DFT results

According to r2SCAN ΔSCF on HSE06 geometries, a Hf atom (bonded to 6 O at 2.00 to 2.14 Å; 2.3 Å from the defect's centre; 4.2 Å into the monoclinic HfO2 from the interface) at an O vacancy (charge +2; 2.5 Å into the monoclinic HfO2 from the interface) in a stack of m-phase HfO<sub>2</sub>(001) on an amorphous SiO<sub>2</sub> layer (remark: atoms' shifts narrowly missed their lab check; one small model of the interface; the frozen core made Hf's shifts 21% too large in test molecules) has a Hf 4f chemical shift relative to the same atom in the absence of the defect of 0.30 eV.